crystal	space group	system	functional	remark	result
KRhSe2	R3m	Mn substituting for Rh, 25% Mn	BEEF-vdW	-	calculated gap between filled and empty levels 0.000 eV
CdHg3Se2Te2	R3m	neutral Va_Hg center (next to 4 Se), 32-atom cell	MS-PBEl	-	calculated gap between filled and empty levels 0.000 eV
bismuth tantalum oxide (Bi4Ta2O11)	P-1	P_O center (site 4 of 11), 1 in 22	BLYP	-	calculated gap between filled and empty levels 0.496 eV
CsRb3K2Bi2 intermetallic	P3m1	neutral Cs_K center (next to 3 Bi, 3 Cs and 3 Rb), 32-atom cell	GW (G₀W₀@r2SCAN)	-	calculated gap between filled and empty levels 0.195 eV
In5AlN5As	P3m1	Zn_Al center, 1 in 4	HSE	doubtful: the moment doesn't fit the electron count, so bands are partly filled on this k-mesh	calculated gap between filled and empty levels 0.000 eV; net spin moment of the cell 0.500 μB; largest spin moment on one atom 0.169 μB
Ag2SnSe2Te	Cm	-	optB88-vdW	-	calculated gap between filled and empty levels 0.032 eV
orthorhombic calcium zirconium trioxide	-	As_O center (4-fold site), 1 in 24	DD-RSH-CAM	-	calculated gap between filled and empty levels 2.426 eV; net spin moment of the cell 1 μB; largest spin moment on one atom 0.380 μB
HfPt2S3Se3	P3m1	P_S center (site 1 of 3), 1 in 12	DD-r2SCANH	doubtful: the step to a band edge, which was taken from another method's bands, may not hold here	calculated gap between filled and empty levels 0.000 eV